Computed values

Calculations on Ra2YPaO6 (space group Fm-3m) with r2SCAN (remark: without LO-TO splitting) yield a top optical phonon of 758 cm-1.
Calculations on Li2ZrF6 (space group C2/c) with r2SCAN (remark: without LO-TO splitting) yield a top optical phonon of 564 cm-1.
With r2SCAN, we obtain for Li2PoO3 (space group C2/c) (remark: without LO-TO splitting) a top optical phonon of 592 cm-1.
Calculations on Ba2HfZrO6 (space group P4/mmm) with r2SCAN (remark: without LO-TO splitting) yield a top optical phonon of 777 cm-1.